compound	space group	case	theory	remark	result
cubic PuTe(110) surface	Fm-3m	film 6.5 angstroms in thickness	GGA-PBEsol	-	density of states within about 0.2 eV of the Fermi energy 4.501 states/eV per atom; spin polarization around the Fermi energy 98.69 %; largest on-site spin moment 5.391 Bohr magnetons
Pd$_{2}$Ni$_{6}$N	-	(111)-oriented film, around 8 Å in thickness, indices relative to the ordered structure's axes, outermost Ni exchanged for Cu	LDA	-	density of states within about 0.2 eV of the Fermi energy 1.155 states/eV per atom; largest on-site spin moment 0.004 Bohr magnetons
tetragonal Pt$_{2}$Cu$_{3}$(001) surface	P4$_{2}$/m	film 7.6 angstroms in thickness	vdW-DF-C09	-	density of states within about 0.2 eV of the Fermi energy 0.754 states/eV per atom
monoclinic Hf$_{2}$Ta$_{3}$Si$_{4}$(100) surface	P2$_{1}$/c	film 12.8 angstroms in thickness	r2SCAN+SOC	doubtful: the average over energy may be far from the value at the Fermi level itself, and can even change the other way	density of states within about 0.2 eV of the Fermi energy 0.358 states/eV per atom
tetragonal WCr$_{4}$	I4/m	-	HSE	-	density of states within about 0.2 eV of the Fermi energy 0.416 states/eV per atom
cubic FeCoAl$_{2}$(110) surface	Fm-3m	film 4.0 angstroms in thickness	GGA-PBEsol	-	density of states within about 0.2 eV of the Fermi energy 1.100 states/eV per atom; spin polarization around the Fermi energy -56.00 %; largest on-site spin moment 2.071 Bohr magnetons
NbPdZn$_{2}$	-	(110)-oriented film, thickness t ≈ 8 Å (ordered-cell indices)	OFR2	-	density of states within about 0.2 eV of the Fermi energy 0.669 states/eV per atom
cubic PoSe$_{3}$	Im-3m	-	HSE12s	-	density of states within about 0.2 eV of the Fermi energy 0.513 states/eV per atom; average Fermi velocity 14.32 10⁵ m/s
hexagonal Y$_{2}$ScGa$_{6}$(10-10) surface	P6/mmm	film 19.0 angstroms in thickness	LDA	-	density of states within about 0.2 eV of the Fermi energy 0.514 states/eV per atom
tetragonal HfTiMnRh	P4mm	-	HISS	-	density of states within about 0.2 eV of the Fermi energy 0.117 states/eV per atom
trigonal Ir$_{2}$RhCo$_{3}$(11-20) surface	P3m1	film 7.9 angstroms in thickness	r²SCAN	-	density of states within about 0.2 eV of the Fermi energy 1.086 states/eV per atom; spin polarization around the Fermi energy -20.61 %; largest on-site spin moment 2.150 Bohr magnetons
Ti$_{2}$C	-	(100)-oriented film, ≈10 Å thick, Ti → Zr substitution at the outermost Ti sites	r²SCAN	-	density of states within about 0.2 eV of the Fermi energy 0.636 states/eV per atom; spin polarization around the Fermi energy 6.84 %; largest on-site spin moment 0.242 Bohr magnetons
CaScZnGa	-	(110)-oriented film, ≈7 Å thick, Ca → Mg substitution at the outermost Ca sites	GGA-PBEsol	-	density of states within about 0.2 eV of the Fermi energy 0.588 states/eV per atom
monoclinic ordered WS$_{0.5}$Te$_{1.5}$	Pm	two-dimensional structure, 2 ML	r2SCAN+rVV10	-	density of states within about 0.2 eV of the Fermi energy 0.152 states/eV per atom
rhombohedral LaY$_{4}$Al$_{2}$(11-20) surface	R-3m	film 8.0 angstroms in thickness	HSE	-	density of states within about 0.2 eV of the Fermi energy 0.992 states/eV per atom
tetragonal WPd$_{5}$Cu$_{4}$(101) surface	P4/mmm	film 11.0 angstroms in thickness	HSE	-	density of states within about 0.2 eV of the Fermi energy 0.334 states/eV per atom
La2NiSn4	Amm2	(010) surface, 6.8 Å film	GGA-PBEsol	-	density of states within about 0.2 eV of the Fermi energy 0.852 states/eV per atom
orthorhombic VIr$_{5}$	Cmmm	-	HSE	-	density of states within about 0.2 eV of the Fermi energy 0.446 states/eV per atom
tetragonal MnNiCu$_{2}$(100) surface	I-4m2	film 3.6 angstroms in thickness	r2SCAN+rVV10	-	density of states within about 0.2 eV of the Fermi energy 0.477 states/eV per atom; largest on-site spin moment 4.251 Bohr magnetons
monoclinic TaSn$_{3}$SSe$_{7}$	Pm	two-dimensional structure, 2 ML	rVV10	-	density of states within about 0.2 eV of the Fermi energy 0.171 states/eV per atom
Zr4CoPt	P4/mcc	(101) surface, 4.1 Å film	LDA	-	density of states within about 0.2 eV of the Fermi energy 1.310 states/eV per atom
L12 FePd$_{3}$(311) surface	-	film 5.8 angstroms in thickness	r²SCAN	-	density of states within about 0.2 eV of the Fermi energy 0.761 states/eV per atom; largest on-site spin moment 3.632 Bohr magnetons
orthorhombic ZrNb$_{2}$C$_{2}$	Immm	-	HSEsol	-	density of states within about 0.2 eV of the Fermi energy 0.248 states/eV per atom
rhombohedral In$_{2}$Ga$_{2}$PSb$_{3}$(11-20) surface	R-3m	film 4.0 angstroms in thickness	r2SCAN+SOC	-	density of states within about 0.2 eV of the Fermi energy 0.186 states/eV per atom